r²SCAN+rVV10 run on tetragonal TbOI (P4/nmm) (remark: 4f moments left out) finished: net magnetization = 0.00 μB/atom